Calculated properties

We ran GGA-PBE on monoclinic Ge3 Hf1 P8 Si1 Sn1 (space group Pm, monoclinic) and found that its mean distance from the P site to its first shell of neighbours is 2.412 Å.
We ran PBE+D3(BJ) on Al3B5P8 (space group Pm) and found that its mean distance from the P site to its first shell of neighbours is 1.950 Å.
We ran GGA-PBEsol on monoclinic Ge1 P8 Si3 Sn2 (space group Pm, monoclinic) and found that its mean distance from the P site to its first shell of neighbours is 2.311 Å.
When Sn2HfGeP4 (space group Cm) is calculated with GGA-PBEsol, the mean distance from the P site to its first shell of neighbours is 2.508 Å.
When monoclinic Ge1 P8 Si4 Sn1 (space group Pm, monoclinic) is calculated with GGA-PBE, the mean distance from the P site to its first shell of neighbours is 2.321 Å.
When monoclinic Al1 B1 P2 (space group C2/m, monoclinic) is calculated with rev-vdW-DF2, the mean distance from the P site to its first shell of neighbours is 1.947 Å.
We ran GGA-PBE on Hf5P5O2 (space group C2/m) and found that its mean distance from the P site to its first shell of neighbours is 2.624 Å.
When monoclinic Al1 Ga1 In2 P4 (space group Pm, monoclinic) is calculated with GGA-PBE, the mean distance from the P site to its first shell of neighbours is 2.468 Å.